Calculated properties

| Formula | Space group | Theory | Remark | Result |
|---|---|---|---|---|
| CeTlNaS3 | P21/m, no. 11 | r2SCAN+rVV10 | - | ⟨V_Bader⟩(Na) 9.8 Å³; ⟨V_Bader⟩(Tl) 28.9 Å³; ⟨V_Bader⟩(Ce) 18.7 Å³; ⟨V_Bader⟩(S) 31.3 Å³ |
| ZrTiSi4 | Amm2 | DFT (r2SCAN) | - | Drude plasma frequency 2.82 eV; root-mean-square Fermi velocity 4.95 ×10⁵ m/s; ρ0λ product 31.6 ×10⁻¹⁶ Ω m²; lowest free-carrier plasma energy 1.99 eV; largest principal plasma frequency 3.41 eV; ρ × λ (best axis) 22.1 ×10⁻¹⁶ Ω m² |
| Zn4AuNi5 | P4/mmm, no. 123 | DFT (r2SCAN) | - | volume-normalized absorption cross section of a small nanosphere in water (400–700 nm) 26 μm²/μm³; volume-normalized absorption cross section of a small nanosphere in water (700–1350 nm) 5.0 μm²/μm³ |
| InZn3AgS5 | P1, no. 1 | DFT (r2SCAN) | - | C45 0.0 GPa; C46 0.0 GPa; C56 0.0 GPa |
| CeNaRbBr6 | P-31c, no. 163 | r2SCAN+rVV10 shifted to the HSE06 gap | - | calculated absorption onset relative to the band gap 0.15 eV; direct-transition absorption onset at α = 10 × 10⁴ cm⁻¹ 2.87 eV; direct absorption coefficient at 589 nm 0.00 per μm; theoretical maximum power conversion efficiency of a 0.5 μm thick solar cell from direct absorption 6.6 % |
| Au2Mn4CN | P-3m1, no. 164 | DFT (r2SCAN) | - | magnetic moment 0.00 μB per atom |
| epsilon′-Ag17Mg54 | - | DFT (r2SCAN) | - | volume-normalized absorption cross section of a small nanosphere in water (400–700 nm) 8.2 μm²/μm³; volume-normalized absorption cross section of a small nanosphere in water (700–1350 nm) 1.9 μm²/μm³ |
| AlYLa14 | P4/mmm, no. 123 | DFT (r2SCAN) | metallic, and in good metals electrons carry most of the heat | Pugh ratio (K/G) 1.68; longitudinal wave speed cL 2.77 km s⁻¹; transverse acoustic velocity 1.60 km s⁻¹; average sound velocity 1.77 km s⁻¹; Debye temp. 162 K; minimum lattice contribution to the thermal conductivity 0.31 W/mK |
| Cu11Sr | I41/amd, no. 141 | DFT (r2SCAN) | - | partial DOS of Sr 4d states at EF per eV and Sr atom 0.42; partial DOS of Cu 3d states at EF per eV and Cu atom 0.092 |
| PaCaNa2F8 | I-4m2, no. 119 | hybrid DFT (HSE06) | - | calculated bandgap energy 3.19 eV |
| C24H40CoN2Si2 | P-1, no. 2 | r2SCAN+rVV10 | - | valence band effective density of states Nv at 300 K 6.5e+20 per cm³; energy offset ΔE to the next same-spin valence band 1.34 eV; absolute VBM↑–VBM↓ separation 1.21 eV |
| CuLaBaSe3 | Pnma, no. 62 | r2SCAN+rVV10 | - | ⟨V_Bader⟩(Ba) 27.1 Å³; ⟨V_Bader⟩(La) 21.5 Å³; ⟨V_Bader⟩(Cu) 15.3 Å³; ⟨V_Bader⟩(Se) 33.8 Å³ |
| MnAu6Zn12 | R-3 | DFT (r2SCAN) | - | magnetic moment 0.21 μB per atom |
| GaMnMgO4 | P4122, no. 91 | r2SCAN+U | - | average volume per atom 10.6 A^3/atom |
| ordered K0.5Na0.5PbCl3 | R3, no. 146 | r2SCAN+rVV10 | - | energy separation between the two highest valence bands 0.93 eV |
| MnHgK2Cl6 | P-1, no. 2 | r2SCAN+U+rVV10 shifted to the HSE06 gap | - | zero-frequency electronic refractive index 1.85; clamped-ion dielectric permittivity ε(∞) 3.43; 589 nm refractive index 1.92; long-wavelength Δn 0.022; birefringence value (Δn) at λ = 589 nm 0.027; direct-transition absorption onset at α = 1 × 10⁴ cm⁻¹ 3.22 eV |
| Ca3CdCl8 | R-3m | r2SCAN+rVV10 shifted to the HSE06 gap | - | direct-transition absorption onset at α = 1 × 10⁴ cm⁻¹ 5.49 eV; calculated absorption onset relative to the band gap 0.28 eV; direct-transition absorption onset at α = 10 × 10⁴ cm⁻¹ 6.58 eV; direct absorption coefficient at 589 nm 0.00 per μm; theoretical maximum power conversion efficiency of a 0.5 μm thick solar cell from direct absorption 0.0 % |
| Na2LiMnCO7P | P21/m, no. 11 | r2SCAN+U shifted to the HSE06 gap | - | direct-transition absorption onset at α = 1 × 10⁴ cm⁻¹ 6.28 eV; calculated absorption onset relative to the band gap 1.05 eV; direct-transition absorption onset at α = 10 × 10⁴ cm⁻¹ 7.49 eV; direct absorption coefficient at 589 nm 0.00 per μm; theoretical maximum power conversion efficiency of a 0.5 μm thick solar cell from direct absorption 0.0 % |
| MgCaSi2 | Pnma, no. 62 | DFT (r2SCAN) | - | formation energy from the elements -0.36 eV atom⁻¹ |
| Au4Pd3Zr | Immm, no. 71 | DFT (r2SCAN) | - | real part of the dielectric function at 633 nm 9.5; imaginary part of the dielectric constant at a wavelength of 633 nm 33 |
| WRb2Br2F4 | I4/mmm, no. 139 | r2SCAN+U+rVV10 | - | EFG tensor eigenvalue Vzz for Br 24.6 ×10²¹ V/m²; Br quadrupolar asymmetry parameter ηQ 0.00; size of the Br NMR quadrupolar coupling CQ 184 MHz; highest NQR transition frequency for Br 91.9 MHz; EFG tensor eigenvalue Vzz for F -6.56 ×10²¹ V/m²; F quadrupolar asymmetry parameter ηQ 0.96 |
| GaIr2CaSi | P4/nmm, no. 129 | DFT (r2SCAN) | - | real part of the dielectric function at 633 nm 0.17; imaginary part of the dielectric constant at a wavelength of 633 nm 21 |
| Ti2MoRh | P4/mmm | DFT (r2SCAN) | - | average QTAIM charge of Ti 1.27 e; average QTAIM charge of Mo -0.88 e; average QTAIM charge of Rh -1.66 e |
| ScBaNaCl6 | P-31c, no. 163 | r2SCAN+SOC | - | spin splitting of the valence band 0.00 meV; α (VB spin splitting) 0.00 eV Å; conduction-band spin splitting 0.00 meV; SOC-induced spin-splitting parameter α (conduction band) 0.00 eV Å |